Mg2Zn6S2Te5I (space group Cm), middle pair; r2SCAN meta-GGA (remark: doubtful: the reference from which the result counts may be unsound); E_int of the pair (< 0 for attraction): -0.656 eV
La6Co2N(1 1 0) surface (space group C2/m, #12), film thickness 11.2 Å; r2SCAN meta-GGA; mean NN distance: 2.404 Å; film thickness (nucleus to nucleus): 9.719 Å; shortest interatomic contact: 2.212 Å
Zr3Pd4Ge2Si2 (space group C2/m), neutral Pd-on-Ge antisite, 33-atom cell, from the pure elements; HSE06 hybrid DFT (remark: doubtful: it includes the strain energy of another functional's geometry); defect formation energy: 1.22 eV
CaPt2GaSi(1 0 0) surface (space group P4/nmm, #129), film thickness 4.1 Å; r²SCAN+D3(BJ)-ATM; specific surface energy: 1.29 J m-2
KAlSeTe (space group I212121, #24); HSE06 hybrid DFT; compression modulus: 22 GPa
ordered Ru2PdNiSi2.5Ge1.5 (space group Cm, #8); GAM (remark: doubtful: it includes the strain energy of another functional's geometry); formation energy referenced to the Pm phases of Ru2PdNiGe4 and Ru2PdNiSi4: 24.40 meV per atom
Zn2PAt(1 1 0) surface (space group I-42d, #122), film thickness 6.3 Å; r2SCAN meta-GGA; specific surface energy: 0.43 J m-2
CsKSiH6 (space group F-43m, #216), neutral K self-interstitial (K_i), simulation box of 72 atoms; HSE06 hybrid DFT; largest local spin magnetic moment μ_spin: 0.021 μB
V2WMo2 (space group R-3m), (0001) surface, 8.9 Å film; DFT (PBEsol); specific surface energy: 3.40 J m-2
CdHgZn3Te5 (space group Cm); HSE06 hybrid DFT; a-axis lattice constant: 7.722 Å; b: 4.458 Å; c-axis length: 18.47 Å
La3RhAl3Ge2 (space group P31m, #157); vdW-DF2; density of states N(E) averaged over approximately EF ± 0.4 eV: 0.454 states/eV per atom
AgP2BiSe6 (space group R-3), sheet, 1 layer; rev-vdW-DF2 (remark: doubtful); valence band maximum below the vacuum level: 5.86 eV